Computed values

Ba3CuGa2 (C2/c); DFT (r2SCAN); average atomic basin volume of barium from Bader analysis 33.9 Å3; average atomic basin volume of copper from Bader analysis 28.9 Å3; average atomic basin volume of gallium from Bader analysis 34.7 Å3